Simulation summary

- Ti segregant at the coincidence interface between Cu(111) and β-Si3N4(0001), area per solute 0.50 nm², supercell with 9:1 surface cells, rotation angle 0°, in-plane strains in Si3N4 of -0.3% and -0.3%: DFT (r2SCAN) (remark: not checked against measurements; an idealized interface, with no sites tried inside the Si3N4; the conductor would break within itself first; the fracture surfaces are metastable; includes a transfer of charge that parted faces wouldn't have) free-surface segregation energy from a substitutional site in bulk Cu (negative if bound) (solute on the Si3N4 fracture surface) -1.64 eV
- F at the Σ5 (310)[001] symmetric tilt grain boundary in fcc Cu, one solute atom per 0.81 nm²: DFT (r2SCAN) (remark: not checked against measurements) free-surface segregation energy from a substitutional site in bulk Cu (negative if bound) (solute at its most stable site on either fracture surface) -2.77 eV